Within r2SCAN ΔSCF, a Ga atom (neighbours O at 1.83, 1.91 and 1.95 Å; H at 1.54 Å; nearest metal Ga at 2.68 Å; 1.54 Å from the defect) at interstitial H (charge -1; as H on metal; nearest metals Ga at 1.5 Å, Ga at 2.5 Å, Ga at 2.6 Å, Zn at 3.2 Å and Ga at 3.4 Å) in low-density amorphous structure of InGaZnO4 at 5.53 grams per cubic centimetre (remark: not checked against measurements; a learned potential made the glass; usually not the lowest form at this charge; includes a lasting rearrangement of the glass; without the cell's charged background, about 0.2 eV higher per unit of positive charge) is found to have a core-level Ga 2p binding-energy shift (relative to its element's mean in the defect-free film) of 0.19 eV.

Within PBEsol ΔSCF on r2SCAN geometries, Ge_Ga in β-gallium(III) oxide (space group #12) (charge +1, on the Ga site with 4 O at 1.84 to 1.87 Å, atom: Ga with 4 O at 1.83 to 1.88 Å, 3.1 Å from the defect) (remark: such values missed their lab check, which had only other elements) is found to have a core-level Ga 2p binding-energy shift (relative to the same site in the perfect crystal) of 0.49 eV and a core-level Ga 2p binding-energy shift (relative to the mean over Ga's sites in the perfect crystal) of 0.56 eV.

The nearest metal to an H on metal at an O vacancy holding two H (charge 0) in a-InGaO (In:Ga = 1:1) was studied in r2SCAN ΔSCF (remark: not checked against measurements; a learned potential made the glass; some sites include a lasting rearrangement of the glass), where its core-level Ga 2p binding-energy shift (relative to its element's mean in the defect-free film, mean over 6 sites where that is Ga) equals -0.10 eV, its core-level Ga 2p binding-energy shift (relative to its element's mean in the defect-free film, lowest of 6 sites where that is Ga) equals -0.43 eV, its core-level Ga 2p binding-energy shift (relative to its element's mean in the defect-free film, highest of 6 sites where that is Ga) equals 0.13 eV and its scatter (1σ) of the core-level Ga 2p binding-energy shift (over 6 sites where that is Ga) equals 0.21 eV.

Within r2SCAN ΔSCF, a Ga atom (neighbours O at 1.87, 1.93, 2.02, 2.03, 2.05 and 2.24 Å; nearest metal In at 2.83 Å) in amorphous multicomponent oxide with In, Ga and Zn cations in a mole ratio of 2:1:1 (quenched structure 1, no defects) (remark: not checked against measurements; a learned potential made the glass) is found to have a core-level Ga 2p binding-energy shift (relative to its element's mean in the defect-free film) of -0.13 eV.

Within HSE06 ΔSCF on r2SCAN geometries, a Ga atom (with a share of the trapped electrons; neighbours O at 1.88, 1.92 and 2.02 Å; nearest metal Ga at 2.48 Å; 2.39 Å from the defect) at interstitial H (charge -1; as a hydroxyl; nearest metals Ga at 2.4 Å, Ga at 2.4 Å, In at 2.5 Å, In at 2.6 Å and Ga at 3.0 Å) in amorphous In-Ga oxide (In:Ga = 1:5) (remark: not checked against measurements; a learned potential made the glass; metals trap two of the electrons, and in HSE06 such forms are almost never as stable as charge +1; without the cell's charged background, about 0.2 eV higher per unit of positive charge) is found to have a core-level Ga 2p binding-energy shift (relative to its element's mean in the defect-free film) of -0.57 eV.

The V_O-Ga_Zr complex in monoclinic zirconium dioxide (charge +1, on the O site with 3 Zr at 2.05 to 2.16 Å, atom: Ga with 5 O at 1.92 to 2.27 Å, part of the defect) was studied in PBEsol ΔSCF on r2SCAN geometries (remark: such values missed their lab check, which had only other elements), where its core-level Ga 2p binding-energy shift (relative to Ga on Zr's site at charge -1) equals 0.52 eV.

Within LAK ΔSCF on r2SCAN geometries, a Ga atom (neighbours O at 1.84, 1.93, 2.10, 2.15 and 2.26 Å; H at 1.68 Å; nearest metal Ga at 2.93 Å; 1.68 Å from the defect) at interstitial H (charge -1; as H on metal; nearest metals Ga at 1.7 Å, Ga at 2.0 Å, Ga at 2.2 Å, Ga at 2.7 Å and Ga at 2.9 Å) in a-GaZnO (Ga:Zn = 5:1) (remark: not checked against measurements; a learned potential made the glass; usually not the lowest form at this charge; without the cell's charged background, about 0.2 eV higher per unit of positive charge) is found to have a core-level Ga 2p binding-energy shift (relative to its element's mean in the defect-free film) of -0.34 eV.

Within r2SCAN ΔSCF, a Ga atom (with a share of the trapped electrons; neighbours O at 1.84, 1.86 and 1.99 Å; nearest metal Ga at 2.47 Å; 1.64 Å from the defect) at an O vacancy (charge 0; the missing O was bonded to 3 Ga; nearest metals Ga at 1.6 Å, Ga at 1.6 Å, Ga at 2.4 Å, Ga at 3.2 Å and Zn at 3.4 Å) in amorphous multicomponent oxide with In, Ga and Zn cations in a mole ratio of 1:2:1 (remark: not checked against measurements; a learned potential made the glass) is found to have a core-level Ga 2p binding-energy shift (relative to its element's mean in the defect-free film) of -0.52 eV.